DFT results

| crystal | symmetry | system | theory | remark | result |
|---|---|---|---|---|---|
| Ta₄SbSe₂ | I4/mmm | (001)-oriented surface | r²SCAN+D4 | - | surface energy per unit area 0.2 J/m² |
| B5C2N5 | Pmma | - | HSE06 hybrid DFT | - | theoretical Eg (direct) 2.42 eV |
| Ti₇C₅As₄ | R3̄m | - | r2SCAN meta-GGA | - | mass density 5.59 g/cm3; energy above the convex hull of competing phases 145 meV per atom; cohesive energy 5.90 eV atom⁻¹; total DOS at the Fermi energy 0.48 per eV per atom |
| Ti₄MoB₂HTe | P4/mbm | - | r2SCAN meta-GGA | - | modulus of rigidity 89 GPa; Young's modulus E 226 GPa |
| Sc₂MoSi₂ | Immm | - | r2SCAN meta-GGA | - | net magnetization 0.0 μB per atom |
| Lu₃Si₆N₁₁ | P4bm | - | r2SCAN meta-GGA | - | formation energy from the elements -1.5 eV atom⁻¹ |
| Ga₄Al₂O₉ | C2/m | carriers: electrons | HSE06 with spin-orbit coupling where it matters, at 300 K | - | density of states effective mass for electrons mde with the HSE06 hybrid functional 0.32 mₑ |
| YMoTlB3 | P-3m1 | - | r2SCAN meta-GGA | - | net magnetization 0.0 μB per atom |
| LiCu₃MgSi₂S₇ | Cc | (010)-oriented surface, slab: large | the study of adsorption in HSE06+D4 (starting from r²SCAN's structures) | at this coverage | energy of adsorption of hydrogen from D4-corrected HSE06 -0.12 eV |
| Sr₄CuFeO₈ | Cmmm | - | r2SCAN meta-GGA | - | net magnetization 0.0 μB per atom |
| HgCd2Te2Se | Cmc21 | - | r²SCAN+rVV10 | - | formation energy from the elements -0.4 eV atom⁻¹ |
| titanyl nitrate (TiO(NO₃)₂) | I2₁2₁2₁ | (101)-oriented surface | r²SCAN+U+rVV10 | may be polar | surface energy per unit area 0.5 J/m² |
| CdBe₃₁Te₃₂ | P4̄3m | - | r2SCAN meta-GGA | - | mass density 5.04 g/cm3; energy above the convex hull of competing phases 8 meV per atom; cohesive energy 3.45 eV atom⁻¹ |
| Cu₂HfO₃ | Cm | (100)-oriented surface | r2SCAN meta-GGA | - | surface energy per unit area 0.8 J/m² |
| Au₂MoO₄ | P4₂/mcm | - | r2SCAN meta-GGA | - | formation energy from the elements -1.1 eV atom⁻¹ |
| AgGe(NH₃)I₃ | Cc | - | HSE06 hybrid DFT | - | average volume per atom 28 Å³/atom |